Cd3Ge2N6Si [C2/m, No. 12], keeping the Zn3SiGe2N6 lattice; GGA-PBEsol (remark: doubtful); directionally averaged hole effective mass (harmonic mean): 0.573 m_e
MoTi7N8 [P2/m]; PET-OMAD-S (machine-learned potential); average volume per atom: 9.3 Å3/atom